Calculated properties

Compound  Case  Theory  Remark  Interstitial segregation energy with respect to bulk TiN (negative if segregation is exothermic) [eV]
interstitial Cu at the Σ5 (310)[001] symmetric tilt grain boundary in rock-salt TiN  most stable interstitial site, one solute atom per 0.57 nm²  r2SCAN  not checked against measurements  -5.65